DFT results

The reaction [C4H10O3Si]H* + RuO4 → [C4H10O3Si]RuO3(OH)* at a full inhibitor layer of butyltrihydroxysilane (bound by Si(nBu)(OH)3 → SiC4H11O3* + H*; 2.8 per nm²), less one molecule per cell, on methylated amorphous SiO2 with 2.8 × 10¹⁴ Si-CH3/cm² and 1.4 × 10¹⁴ OH/cm² (SiOCH model) (1.45 nm² cell) was studied in optB88-vdW//r2SCAN+rVV10 (remark: not checked against measurements; an unconfirmed saddle; one patch of a glass that a learned potential made; the slab may have a lower form), where its apparent activation energy relative to the separated reactants equals 0.50 eV and its Ea from the adsorbed state equals 1.34 eV.

The reaction MoO2Br2 → MoO2Br2* (in which the surface's Si-N bond parts) at a full inhibitor layer of acetic acid (bound by AcOH + NH2* → C2H3O2* + NH3; 4.3 per nm²) on amorphous Si3N4 with 4.3 NH2 and 4.3 NH per nm² (1.16 nm² cell) was studied in optB88-vdW//r2SCAN+rVV10 (remark: not checked against measurements; its edge-sharing tetrahedra may be unusually reactive; one patch of a glass that a learned potential made; the slab has a lower form), where its apparent activation energy relative to the separated reactants equals -0.07 eV, its Ea from the adsorbed state equals 0.93 eV, its ETS(inhibited) − ETS(uninhibited), each at its best site equals 0.21 eV and its reaction energy from the separated reactants to the adsorbed products equals -1.06 eV.

The reaction Hf(NMe2)4 → C8H23HfN4* + H* (by C-H scission; Hf(NMe2)4 = tetrakis(dimethylamido)hafnium) at a full inhibitor layer of trimethoxy(phenyl)silane (bound by SiPh(OMe)3 → SiC9H13O3* + ½ H2; 1.3 per nm²) on bare W(110) (1.48 nm² cell) was studied in optB88-vdW//r2SCAN+rVV10 (remark: not checked against measurements), where its apparent activation energy relative to the separated reactants equals -0.28 eV, its Ea from the adsorbed state equals 1.02 eV and its ETS(inhibited) − ETS(uninhibited), each at its best site equals 2.64 eV.